At the HSE level, a Si vacancy near the interface of HfO2/SiO2 on Si0.75Ge0.25(001) strained to Si (4.5 Å into the Si0.75Ge0.25 from interface 4, the lower (001) face of Si0.75Ge0.25 against SiO2, at a site bonded to 1 Ge + 3 Si, Fermi level at the VBM of Si0.75Ge0.25, against Si) (remark: one site in one model; includes a wider rearrangement of the stack; not checked against measurements) shows a formation energy (charge 0) of 3.34 eV. According to rev-vdW-DF2, MoHCp(CO)3 adsorbed on Mo(110) precovered with 9.1 CO per nm² (1.75 nm² cell) (remark: this method missed its lab check on clean surfaces) has an adsorption energy (negative if bound) of -4.14 eV.